titanium tantalum niobium carbide (Ti₂TaNbC₄) in R3m, rhombohedral, neutral Nb_Ti center (site 2 of 2), 32-atom cell
functional: r2SCAN meta-GGA
avg. 1NN radial relaxation around the defect (+ outward, − inward): 0.019 Å
largest atomic shift in the host crystal: 0.020 Å

palladium nickel silicide (PdNi₃Si₄) in Pm, monoclinic, neutral Si_Ni center (site 3 of 3), 32-atom cell
functional: GGA-PBEsol
avg. 1NN radial relaxation around the defect (+ outward, − inward): 0.057 Å
largest atomic shift in the host crystal: 0.165 Å

TaMoN2 in P-3m1, neutral Ta vacancy, 36-atom cell
functional: GGA-PBEsol
avg. 1NN radial relaxation around the defect (+ outward, − inward): 0.021 Å
largest atomic shift in the host crystal: 0.111 Å

Pb2 S1 Se1 in P4/mmm, tetragonal, neutral Se_Pb center (next to 2 S and 4 Se), 32-atom cell
functional: GGA-PBEsol
avg. 1NN radial relaxation around the defect (+ outward, − inward): -0.036 Å
largest atomic shift in the host crystal: 0.293 Å

InGa3Al2As6 in P3m1, neutral As vacancy (site 4 of 6), 36-atom cell
functional: GGA-PBE
avg. 1NN radial relaxation around the defect (+ outward, − inward): -0.149 Å
largest atomic shift in the host crystal: 0.722 Å

Ti2CSn MAX phase in P63/mmc, neutral Ti vacancy, 32-atom cell
functional: GGA-PBE
avg. 1NN radial relaxation around the defect (+ outward, − inward): 0.090 Å
largest atomic shift in the host crystal: 0.090 Å

HfPtSi in Pnma, neutral Pt-on-Si antisite, 24-atom cell
functional: GGA-PBE
avg. 1NN radial relaxation around the defect (+ outward, − inward): 0.046 Å
largest atomic shift in the host crystal: 0.193 Å

rock-salt AgCl in Fm-3m, neutral Ag vacancy, 32-atom cell
functional: GGA-PBEsol
avg. 1NN radial relaxation around the defect (+ outward, − inward): 0.081 Å
largest atomic shift in the host crystal: 0.081 Å